DFT results

formula  case  functional  remark  log10 of the Ru(0001)/ZrO₂ uptake rate ratio at 150 °C  log10 of the Ru(0001)/ZrO₂ uptake rate ratio at 250 °C
adsorbate-free Ru(0001) paired with hydroxylated monoclinic-phase ZrO₂(1̄11) bearing 4.5 bridging OH per square nanometre  initial uptake of bis(ethylcyclopentadienyl)ruthenium after the inhibitor butylphosphonic acid (100 Pa; a full layer wherever it stays), gas-phase precursor at a pressure of 10 Pa  transition-state theory on r²SCAN+rVV10 (no better than guessing on published processes)  this method missed its lab check on sticking probabilities; first steps on ideal surfaces, not a film's selectivity; this approach missed its lab check on selectivity; uptake on Ru(0001) may be too low; uptake on ZrO2 may be too low  -52.4  -42.4